amorphous mixed oxide of indium, gallium and zinc in the atomic proportions 1:3:2, O atom (bonded to 2 In and 1 Ga; 2.23 Å from the defect) at an O vacancy (charge +2; the missing O was bonded to 2 Ga; nearest metals Ga at 1.6 Å, Ga at 2.7 Å, Zn at 2.8 Å, Ga at 3.1 Å and In at 3.5 Å) / HSE06 on r2SCAN geometries (remark: such values missed their lab check; a learned potential made the glass; includes a lasting rearrangement of the glass) / nuclear quadrupole coupling constant C_Q of ¹⁷O 5.33 MHz
amorphous mixed oxide of indium, gallium and zinc in the atomic proportions 3:2:1, O atom (bonded to 1 In and 2 Ga; to 3 In and 1 Ga without the defect; 2.72 Å from the defect) at an O vacancy holding one H (charge -1; as H on metal; the missing O was bonded to 2 In and 2 Ga; nearest metals Ga at 1.6 Å, Ga at 1.7 Å, In at 2.5 Å, In at 2.9 Å and In at 3.5 Å) / r²SCAN (remark: such values missed their lab check; a learned potential made the glass; metals trap two of the electrons, and in HSE06 such forms are almost never as stable as charge +1; includes a lasting rearrangement of the glass) / nuclear quadrupole coupling constant C_Q of ¹⁷O 4.12 MHz / electric field gradient asymmetry parameter 0.84
amorphous oxide of Ga and Zn in the atomic ratio 1:2, O atom (bonded to 4 Zn; 2.93 Å from the defect) at an O vacancy (charge +2; the missing O was bonded to 3 Zn; nearest metals Zn at 2.1 Å, Zn at 2.7 Å, Zn at 2.7 Å, Ga at 3.2 Å and Zn at 3.3 Å) / r²SCAN (remark: such values missed their lab check; a learned potential made the glass; includes a lasting rearrangement of the glass) / nuclear quadrupole coupling constant C_Q of ¹⁷O 2.22 MHz / electric field gradient asymmetry parameter 0.66
amorphous oxide of In and Zn in the atomic ratio 2:1, O atom (bonded to 2 In and 2 Zn at 1.97 to 2.18 Å), defect-free, quenched sample 6 / LAK on r2SCAN geometries (remark: such values missed their lab check; a learned potential made the glass) / nuclear quadrupole coupling constant C_Q of ¹⁷O -2.26 MHz
amorphous In-Zn oxide (In:Zn = 5:1), O atom (bonded to 3 In and 1 Zn; 3.91 Å from the defect) at an O vacancy holding one H (charge +1; as H on metal; the missing O was bonded to 4 In; nearest metals In at 2.0 Å, In at 2.4 Å, In at 2.4 Å, In at 2.9 Å and In at 3.4 Å) / HSE06 on r2SCAN geometries (remark: such values missed their lab check; a learned potential made the glass) / nuclear quadrupole coupling constant C_Q of ¹⁷O 2.51 MHz
amorphous oxide of Ga and Zn in the atomic ratio 5:1, O atom (bonded to 2 Ga and 1 Zn; 2.90 Å from the defect) at interstitial H (charge +1; as a hydroxyl; nearest metals Ga at 2.4 Å, Zn at 2.5 Å, Ga at 3.0 Å, Ga at 3.1 Å and Ga at 3.2 Å) / HSE06 on r2SCAN geometries (remark: such values missed their lab check; a learned potential made the glass) / nuclear quadrupole coupling constant C_Q of ¹⁷O 5.67 MHz
amorphous In-Ga oxide (In:Ga = 1:2), O atom (bonded to 3 In and 1 Ga at 1.98 to 2.50 Å), defect-free, quenched sample 7 / LAK on r2SCAN geometries (remark: such values missed their lab check; a learned potential made the glass) / nuclear quadrupole coupling constant C_Q of ¹⁷O 3.73 MHz
amorphous oxide of Ga and Zn in the atomic ratio 2:1, O atom (bonded to 2 Ga and 1 Zn; 3.03 Å from the defect) at interstitial H (charge -1; as H on metal; nearest metals Ga at 1.6 Å, Zn at 1.8 Å, Zn at 3.0 Å, Ga at 3.4 Å and Ga at 3.4 Å) / r²SCAN (remark: such values missed their lab check; a learned potential made the glass; usually not the lowest form at this charge) / nuclear quadrupole coupling constant C_Q of ¹⁷O 3.31 MHz / electric field gradient asymmetry parameter 0.26
amorphous oxide of In and Zn in the atomic ratio 1:3, O atom (bonded to 1 In and 3 Zn; 3.08 Å from the defect) at an O vacancy (charge +2; the missing O was bonded to 1 In and 3 Zn; nearest metals Zn at 2.4 Å, In at 2.4 Å, Zn at 2.5 Å, Zn at 2.7 Å and Zn at 2.9 Å) / LAK on r2SCAN geometries (remark: such values missed their lab check; a learned potential made the glass) / nuclear quadrupole coupling constant C_Q of ¹⁷O 2.13 MHz
amorphous mixed oxide of indium, gallium and zinc in the atomic proportions 4:1:1, O atom (bonded to 4 In; 3.94 Å from the defect) at an O vacancy with one H 4.0 Å away (charge -1; as H on metal; the missing O was bonded to 4 In; the metals nearest to the vacant site are In at 1.7 Å, In at 1.9 Å, In at 2.0 Å, Zn at 3.7 Å and Ga at 3.8 Å) / HSE06 on r2SCAN geometries (remark: such values missed their lab check; a learned potential made the glass; metals trap two of the electrons, and in HSE06 such forms are almost never as stable as charge +1) / nuclear quadrupole coupling constant C_Q of ¹⁷O -1.88 MHz
am-Ga2O3, O atom (bonded to 3 Ga; 2.44 Å from the defect) at an O vacancy with one H 2.6 Å away (charge -1; as H on metal; the missing O was bonded to 4 Ga; the metals nearest to the vacant site are Ga at 1.5 Å, Ga at 1.8 Å, Ga at 2.3 Å, Ga at 2.3 Å and Ga at 3.3 Å) / HSE06 on r2SCAN geometries (remark: such values missed their lab check; a learned potential made the glass; metals trap two of the electrons) / nuclear quadrupole coupling constant C_Q of ¹⁷O 7.59 MHz
amorphous mixed oxide of indium, gallium and zinc in the atomic proportions 5:1:6, O atom (bonded to 2 In and 2 Zn at 1.98 to 2.35 Å), defect-free, quenched sample 7 / r2SCAN with semicore states (remark: such values missed their lab check; a learned potential made the glass) / nuclear quadrupole coupling constant C_Q of ¹⁷O 2.23 MHz
amorphous mixed oxide of indium, gallium and zinc in the atomic proportions 2:3:1, O atom (bonded to 3 In and 1 Zn at 2.06 to 2.33 Å), defect-free, quenched sample 4 / LAK on r2SCAN geometries (remark: such values missed their lab check; a learned potential made the glass) / nuclear quadrupole coupling constant C_Q of ¹⁷O 2.43 MHz
amorphous mixed oxide of indium, gallium and zinc in the atomic proportions 2:1:3, O atom (bonded to 1 In, 1 Ga and 2 Zn at 1.87 to 2.21 Å), defect-free, quenched sample 4 / r2SCAN with semicore states (remark: such values missed their lab check; a learned potential made the glass) / nuclear quadrupole coupling constant C_Q of ¹⁷O -2.34 MHz
amorphous oxide of In and Ga in the atomic ratio 1:5, O atom (bonded to 2 In and 2 Ga; 2.69 Å from the defect) at an O vacancy holding two H (charge +2; as one H on metal and a hydroxyl; the missing O was bonded to 3 Ga; nearest metals Ga at 1.9 Å, Ga at 2.2 Å, Ga at 2.3 Å, In at 3.5 Å and Ga at 3.7 Å) / r²SCAN (remark: such values missed their lab check; a learned potential made the glass) / nuclear quadrupole coupling constant C_Q of ¹⁷O -1.95 MHz / electric field gradient asymmetry parameter 0.78
amorphous oxide of In and Zn in the atomic ratio 1:5, O atom (bonded to 1 In and 3 Zn; 2.69 Å from the defect) at interstitial H (charge -1; as H on metal; nearest metals Zn at 1.6 Å, In at 1.9 Å, Zn at 2.2 Å, Zn at 3.1 Å and In at 3.2 Å) / r²SCAN (remark: such values missed their lab check; a learned potential made the glass; usually not the lowest form at this charge; includes a lasting rearrangement of the glass) / nuclear quadrupole coupling constant C_Q of ¹⁷O -2.27 MHz / electric field gradient asymmetry parameter 0.39
amorphous oxide of In and Ga in the atomic ratio 2:1, O atom (bonded to 3 In and 1 Ga; 3.70 Å from the defect) at an O vacancy (charge +2; the missing O was bonded to 4 In; nearest metals In at 2.2 Å, In at 2.3 Å, In at 2.3 Å, In at 2.5 Å and In at 3.6 Å) / r²SCAN (remark: such values missed their lab check; a learned potential made the glass; the sign means little, as η is near 1) / nuclear quadrupole coupling constant C_Q of ¹⁷O -1.10 MHz / electric field gradient asymmetry parameter 0.90
amorphous In-Ga-Zn oxide (In:Ga:Zn = 1:1:4), O atom (bonded to 2 In and 2 Zn; 3.38 Å from the defect) at an O vacancy (charge 0; the missing O was bonded to 1 In, 1 Ga and 2 Zn; nearest metals Ga at 1.6 Å, Zn at 1.7 Å, In at 2.1 Å, Zn at 2.6 Å and Ga at 3.3 Å) / LAK on r2SCAN geometries (remark: such values missed their lab check; a learned potential made the glass) / nuclear quadrupole coupling constant C_Q of ¹⁷O 2.56 MHz
amorphous mixed oxide of indium, gallium and zinc in the atomic proportions 5:1:3, O atom (bonded to 2 In and 1 Zn; 3.88 Å from the defect) at interstitial H (charge -1; as a hydroxyl; nearest metals In at 2.5 Å, In at 2.5 Å, Zn at 2.5 Å, In at 2.6 Å and In at 2.7 Å) / HSE06 on r2SCAN geometries (remark: such values missed their lab check; a learned potential made the glass; it may ionize in a larger cell; metals trap two of the electrons, and in HSE06 such forms are almost never as stable as charge +1; includes a lasting rearrangement of the glass) / nuclear quadrupole coupling constant C_Q of ¹⁷O 4.88 MHz
amorphous mixed oxide of indium, gallium and zinc in the atomic proportions 2:1:1, O atom (bonded to 4 In; 2.73 Å from the defect) at an O vacancy holding two H (charge 0; as two H on metals; the missing O was bonded to 3 In; nearest metals In at 1.9 Å, In at 2.1 Å, In at 2.3 Å, In at 3.1 Å and Ga at 3.4 Å) / r²SCAN (remark: such values missed their lab check; a learned potential made the glass; the sign means little, as η is near 1) / nuclear quadrupole coupling constant C_Q of ¹⁷O 3.11 MHz / electric field gradient asymmetry parameter 0.93
amorphous In-Ga-Zn oxide (In:Ga:Zn = 2:1:2), O atom (bonded to 1 Ga and 3 Zn; 3.44 Å from the defect) at interstitial H (charge -1; as a hydroxyl; nearest metals Zn at 2.4 Å, Zn at 2.5 Å, In at 2.7 Å, In at 2.9 Å and In at 3.0 Å) / LAK on r2SCAN geometries (remark: such values missed their lab check; a learned potential made the glass; it may ionize in a larger cell; metals trap two of the electrons, and in HSE06 such forms are almost never as stable as charge +1; includes a lasting rearrangement of the glass; the sign means little, as η is near 1) / nuclear quadrupole coupling constant C_Q of ¹⁷O 2.85 MHz
amorphous mixed oxide of indium, gallium and zinc in the atomic proportions 1:2:1, O atom (bonded to 2 Ga and 1 Zn; 3.39 Å from the defect) at an O vacancy (charge +2; the missing O was bonded to 2 Ga and 1 Zn; nearest metals Ga at 2.5 Å, Zn at 2.7 Å, Ga at 2.7 Å, Ga at 2.9 Å and Ga at 3.1 Å) / HSE06 on r2SCAN geometries (remark: such values missed their lab check; a learned potential made the glass) / nuclear quadrupole coupling constant C_Q of ¹⁷O 5.79 MHz
amorphous oxide of In and Ga in the atomic ratio 1:1, O atom (bonded to 1 In and 2 Ga; 3.97 Å from the defect) at interstitial H (charge -1; as H on metal; nearest metals In at 1.8 Å, In at 2.2 Å, In at 2.5 Å, Ga at 3.0 Å and Ga at 3.2 Å) / HSE06 on r2SCAN geometries (remark: such values missed their lab check; a learned potential made the glass; usually not the lowest form at this charge) / nuclear quadrupole coupling constant C_Q of ¹⁷O 4.22 MHz
amorphous oxide of In and Zn in the atomic ratio 1:2, O atom (bonded to 2 In and 2 Zn at 2.06 to 2.13 Å), defect-free, quenched sample 6 / r2SCAN with semicore states (remark: such values missed their lab check; a learned potential made the glass) / nuclear quadrupole coupling constant C_Q of ¹⁷O 1.75 MHz
amorphous mixed oxide of indium, gallium and zinc in the atomic proportions 1:4:1, O atom (bonded to 1 In and 2 Ga; 3.26 Å from the defect) at interstitial H (charge -1; as a hydroxyl; nearest metals Ga at 2.5 Å, Ga at 2.6 Å, In at 2.8 Å, Ga at 2.8 Å and Ga at 3.6 Å) / LAK on r2SCAN geometries (remark: such values missed their lab check; a learned potential made the glass; metals trap two of the electrons, and in HSE06 such forms are almost never as stable as charge +1) / nuclear quadrupole coupling constant C_Q of ¹⁷O 4.93 MHz
amorphous oxide of Ga and Zn in the atomic ratio 1:5, O atom (bonded to 3 Zn; to 1 Ga and 3 Zn without the defect; 3.71 Å from the defect) at interstitial H (charge +1; as a hydroxyl; nearest metals Zn at 2.6 Å, Zn at 2.6 Å, Zn at 2.7 Å, Zn at 3.1 Å and Ga at 3.4 Å) / HSE06 on r2SCAN geometries (remark: such values missed their lab check; a learned potential made the glass; includes a lasting rearrangement of the glass) / nuclear quadrupole coupling constant C_Q of ¹⁷O 5.13 MHz
amorphous mixed oxide of indium, gallium and zinc in the atomic proportions 1:3:6, O atom (bonded to 1 In and 2 Zn; to 1 In and 3 Zn without the defect; 1.85 Å from the defect) at an O vacancy (charge +2; the missing O was bonded to 2 Ga and 1 Zn; nearest metals Ga at 1.8 Å, Zn at 1.9 Å, Ga at 2.7 Å, In at 3.1 Å and Zn at 3.1 Å) / r²SCAN (remark: such values missed their lab check; a learned potential made the glass) / nuclear quadrupole coupling constant C_Q of ¹⁷O 4.37 MHz / electric field gradient asymmetry parameter 0.64
amorphous oxide of In and Zn in the atomic ratio 1:1, O atom (bonded to 4 In; 3.98 Å from the defect) at an O vacancy holding two H (charge +2; as one H on metal and a hydroxyl; the missing O was bonded to 2 In and 2 Zn; nearest metals Zn at 1.9 Å, In at 2.1 Å, Zn at 2.6 Å, In at 3.0 Å and In at 3.6 Å) / HSE06 on r2SCAN geometries (remark: such values missed their lab check; a learned potential made the glass; the sign means little, as η is near 1) / nuclear quadrupole coupling constant C_Q of ¹⁷O -1.52 MHz
amorphous oxide of Ga and Zn in the atomic ratio 1:1, O atom (bonded to 2 Ga and 1 Zn; 3.06 Å from the defect) at an O vacancy holding one H (charge +1; as H on metal; the missing O was bonded to 2 Ga and 1 Zn; nearest metals Ga at 1.8 Å, Zn at 2.1 Å, Ga at 2.8 Å, Zn at 2.9 Å and Ga at 3.2 Å) / HSE06 on r2SCAN geometries (remark: such values missed their lab check; a learned potential made the glass) / nuclear quadrupole coupling constant C_Q of ¹⁷O 6.18 MHz
amorphous mixed oxide of indium, gallium and zinc in the atomic proportions 10:1:1, O atom (bonded to 2 In and 1 Ga at 1.87 to 2.02 Å), defect-free, quenched sample 5 / r2SCAN with semicore states (remark: such values missed their lab check; a learned potential made the glass) / nuclear quadrupole coupling constant C_Q of ¹⁷O 5.13 MHz
amorphous In2O3, O atom (bonded to 3 In; 3.85 Å from the defect) at interstitial H (charge +1; as a hydroxyl; nearest metals In at 2.6 Å, In at 2.7 Å, In at 2.7 Å, In at 2.9 Å and In at 2.9 Å) / HSE06 on r2SCAN geometries (remark: such values missed their lab check; a learned potential made the glass) / nuclear quadrupole coupling constant C_Q of ¹⁷O 4.93 MHz